When W(NtBu)2(NMe2)2 adsorbed on bare Ta(110) (adsorbed without dissociation, 0.81/nm²) is calculated with rev-vdW-DF2 (remark: at best metastable, as a reacted form is lower in r2SCAN+rVV10), the shortest W(adsorbate)-Ta(surface) bond length is 2.71 Å.

We ran vdW-DF2 on WCl$_5$ on the clean Ta-terminated (0001) surface of θ-TaN (adsorbed without dissociation, 1.12/nm²) (remark: partly dissociated, with a bond stretched by over 18%; the surface is metastable, as it has a lower form; at best metastable, as a reacted form is lower in r2SCAN+rVV10) and found that its shortest W(adsorbate)-Ta(surface) bond length is 2.68 Å.